Calculated properties

Task: estimate the transition-state theory on rev-vdW-DF2//r2SCAN+rVV10 result for the reaction [C3H3N2]* + Ru(tmm)(CO)3 → [C3H3N2]Ru(tmm)(CO)2* + CO (Ru(tmm)(CO)3 = tricarbonyl(trimethylenemethane)ruthenium) at a full inhibitor layer of imidazole (bound by imidazole → C3H3N2* + ½ H2; 6.1 per nm²), less one molecule per cell, on clean (111) surface of copper (supercell area 1.48 nm², p_gas = 10 Pa) (remark: not checked against measurements; a higher saddle may lie on the way; a spectator ligand has slipped on or left its metal; an unconfirmed saddle; the separated products may be too high; with estimated vibrations).
Answer: log10 of the net rate per site in s⁻¹ at 150 °C, for this reaction in the absence of competing ones -24.2, log10 of the net rate per site in s⁻¹ at 250 °C, for this reaction in the absence of competing ones -19.8 and log10 of the net rate per site in s⁻¹ at 350 °C, for this reaction in the absence of competing ones -16.8

Task: estimate the optB88-vdW//r2SCAN+rVV10 result for MoCl5 adsorbed on a full inhibitor layer of butanethiol (bound by BuSH + OH* → C4H9S* + H2O; 3.3 per nm²), less one molecule per cell, on a-HfO2 with a surface OH coverage of 6.7 per nm² (surface cell area 1.19 nm²) (remark: not checked against measurements; includes a rearrangement of the surface; one patch of a glass that a learned potential made).
Answer: molecular ΔE_ads (negative for binding) -1.74 eV

Task: estimate the optB88-vdW//r2SCAN+rVV10 result for the reaction Ru(tmm)(CO)3 → Ru(tmm)(CO)2* + CO* (Ru(tmm)(CO)3 = tricarbonyl(trimethylenemethane)ruthenium) at a full inhibitor layer of FC6H4NH2 (bound by FC6H4NH2 → C6H5NF* + ½ H2; 2.5 per nm²), less one molecule per cell, on clean (0001) surface of ruthenium (surface cell area 1.57 nm²) (remark: not checked against measurements; the top may be a constrained point on the way into the layer).
Answer: transition-state energy relative to the separated reactants -0.19 eV and shift of the transition-state energy by the inhibitor, inhibited less uninhibited surface, each at its best site 2.96 eV

Q: What does transition-state theory on HSE06-D3(BJ)//r2SCAN+rVV10 give for H2 adsorbed on methylated amorphous SiO2 (a model of SiOCH), with 2.8 Si-CH3 and 1.4 OH per nm², carrying the product of O-H* + Ru(EtCp)(NC4H4) → O-Ru(EtCp)* + pyrrole (surface cell area 1.45 nm²) (remark: not checked against measurements; one patch of a glass that a learned potential made; the reference surface relaxed to a lower form; the slab may have a lower form)?
A: The kB T² d ln k_des/dT for molecular desorption at 250 °C is 0.50 eV, the common logarithm of k_des in s⁻¹ for the molecularly adsorbed species leaving intact at 150 °C is 9.4, the common logarithm of k_des in s⁻¹ for the molecularly adsorbed species leaving intact at 250 °C is 10.5, the common logarithm of k_des in s⁻¹ for the molecularly adsorbed species leaving intact at 350 °C is 11.3 and the common logarithm of k_des in s⁻¹ for the molecularly adsorbed species leaving intact at 450 °C is 11.8.

Q: What does transition-state theory on r2SCAN+rVV10 give for Mo(CO)6 adsorbed on a full inhibitor layer of methanethiol (bound by MeSH → CH3S* + ½ H2; 6.2 per nm²), less one molecule per cell, on bare TiN(100) (1.78 nm² cell, gas at 10 Pa) (remark: not checked against measurements; with estimated vibrations)?
A: The lg θeq for molecular adsorption at 250 °C, with no reactions considered is -9.7.

Q: What does r2SCAN+rVV10 give for the reaction ZrCp(NMe2)3 → Zr(C5H5)(NMe2)2* + NMe2* (ZrCp(NMe2)3 = (cyclopentadienyl)tris(dimethylamido)zirconium) at a full inhibitor layer of (dimethylamino)trimethylsilane (bound by SiMe3(NMe2) → SiC5H14N* + ½ H2; 2.0 per nm²) on clean (110) surface of tungsten (surface cell area 1.48 nm²) (remark: not checked against measurements; an unconfirmed saddle; the inhibitors move aside, over an unknown barrier)?
A: The transition-state energy relative to the separated reactants is 1.99 eV, the activation barrier from the adsorbed state is 2.76 eV and the shift of the transition-state energy by the inhibitor, inhibited less uninhibited surface, each at its best site is 5.27 eV.